According to DFT (PBEsol), RuNi7Si8 in Cm, No. 8 has a N(E) within ~0.4 eV of E_F of 0.285 states/eV per atom.
At the TM level, Sc6TaO12 in R-3, No. 148 (constrained to the Gd6TaO12 lattice) shows a N(E) within ~0.4 eV of E_F of 0.617 states/eV per atom.
At the r²SCAN+D3(BJ) level, Nb2Sn3Se10 in C2/m, No. 12 (constrained to the Nb2Sn3S10 lattice) shows a N(E) within ~0.4 eV of E_F of 0.305 states/eV per atom.
At the PBEsol+SOC level, CoPt2Ni8 in C2/m, No. 12 shows a N(E) within ~0.4 eV of E_F of 1.407 states/eV per atom, a maximum site-projected spin moment of 1.839 μ_B and a highest atom-resolved orbital moment m_L in absolute value of 0.084 μ_B.